Calculated properties

- K2HfCl2I4 [C2/m], -1.2% uniaxial strain along [001]: PBEsol (remark: without LO-TO splitting) highest Γ-point phonon frequency 291 cm-1
- ZnFe₂Ti₃ [P4/mmm], under 2.5 GPa: PBEsol (remark: without LO-TO splitting) highest Γ-point phonon frequency 354 cm-1
- ZnPdYSi₂ [I4̄m2]: PBEsol (remark: without LO-TO splitting) highest Γ-point phonon frequency 472 cm-1
- InPd₃ [Pm3̄m]: PBEsol (remark: without LO-TO splitting) highest Γ-point phonon frequency 205 cm-1
- HfSnSi₂O₈ [Cmm2]: PBEsol (remark: without LO-TO splitting) highest Γ-point phonon frequency 865 cm-1
- Ir₂Sc₃YMg₄ [Amm2], (010)-plane biaxial strain: -2.25%, cell clamped out of plane: PET-OMAD-S (machine-learned potential) (remark: without LO-TO splitting) highest Γ-point phonon frequency 273 cm-1
- Zr₂Hf₂C [P3̄m1]: HSEsol (remark: without LO-TO splitting) highest Γ-point phonon frequency 591 cm-1
- Zn₂AgAu₂Ca [P3̄m1], (0001)-plane biaxial strain: -3%, cell clamped out of plane: MACE-MPA-0 (machine-learned potential) (remark: without LO-TO splitting) highest Γ-point phonon frequency 189 cm-1
- NbYO₄ [P2/c], uniaxial strain ε = -1.2% along [100]: PBEsol (remark: without LO-TO splitting) highest Γ-point phonon frequency 798 cm-1 [observed: unstrained NbYO4 (M fergusonite (monoclinic), C2/c): highest zone-centre phonon 832 cm⁻¹ (Raman-active modes only, Raman spectroscopy)]
- Cs2SrMnI2Br4 [I4/mmm]: PBEsol (remark: without LO-TO splitting) highest Γ-point phonon frequency 166 cm-1
- SnNiCa [P4/nmm]: r2SCAN (remark: without LO-TO splitting) highest Γ-point phonon frequency 200 cm-1
- Zn₄SSe₂Te [I4̄2m]: AM05+U (remark: without LO-TO splitting) highest Γ-point phonon frequency 290 cm-1
- LiAgGa2Te4 [I-4]: HSE06 (remark: without LO-TO splitting) highest Γ-point phonon frequency 310 cm-1
- Ir₆WTa [P6̄m2]: PET-OMat-S (machine-learned potential) (remark: without LO-TO splitting) highest Γ-point phonon frequency 202 cm-1
- NbAlSr₂O₆ [Fm3̄m], +4.5% strain along [111], no Poisson relaxation: PBEsol (remark: without LO-TO splitting) highest Γ-point phonon frequency 788 cm-1
- Pt₂ZrSe₆ [P3̄m1]: rev-vdW-DF2 (remark: without LO-TO splitting) highest Γ-point phonon frequency 255 cm-1
- AgCuAl2 [I-4m2]: GAM (remark: without LO-TO splitting) highest Γ-point phonon frequency 328 cm-1
- Al₂Sr₃As₃P [C2], uniaxial strain ε = +1.2% along [100]: PET-OMat-S (machine-learned potential) (remark: without LO-TO splitting) highest Γ-point phonon frequency 377 cm-1
- PtRu [P4/mmm]: optB88-vdW (remark: without LO-TO splitting) highest Γ-point phonon frequency 199 cm-1
- AlPtCaSr [R3m]: PBEsol (remark: without LO-TO splitting) highest Γ-point phonon frequency 319 cm-1
- Zn2GeTe4 [I-42m]: HSE06 (remark: without LO-TO splitting) highest Γ-point phonon frequency 234 cm-1
- CuPdCa₂P₂ [P6̄m2]: PBEsol (remark: without LO-TO splitting) highest Γ-point phonon frequency 351 cm-1
- Ga2AlPAs2 [P3m1], +0.75% biaxial strain in the (0001) plane: r2SCAN (remark: without LO-TO splitting) highest Γ-point phonon frequency 407 cm-1
- ZrIn₂MgN₄ [I4̄2m]: r2SCAN (remark: without LO-TO splitting) highest Γ-point phonon frequency 690 cm-1
- Re2CoSn3 [Cmmm]: SevenNet-0 (machine-learned potential) (remark: without LO-TO splitting) highest Γ-point phonon frequency 204 cm-1
- Sn₂Ni [Fm3̄m]: r2SCAN (remark: without LO-TO splitting) highest Γ-point phonon frequency 166 cm-1
- InTa₃C [Cmcm]: PBEsol (remark: without LO-TO splitting) highest Γ-point phonon frequency 723 cm-1
- BiZn₄CsAs₂ [P4/mmm]: HISS (remark: without LO-TO splitting) highest Γ-point phonon frequency 224 cm-1
- Al2HfN2 [R-3m]: BEEF-vdW (remark: without LO-TO splitting) highest Γ-point phonon frequency 489 cm-1
- CoAs₂ [P2₁/c]: r2SCAN (remark: without LO-TO splitting) highest Γ-point phonon frequency 324 cm-1
- WSCl4 [P-1]: rVV10 (remark: without LO-TO splitting) highest Γ-point phonon frequency 540 cm-1
- SnNiLuLi [F4̄3m], (001) in-plane biaxial strain of -2%: SevenNet-l3i5 (machine-learned potential) (remark: without LO-TO splitting) highest Γ-point phonon frequency 383 cm-1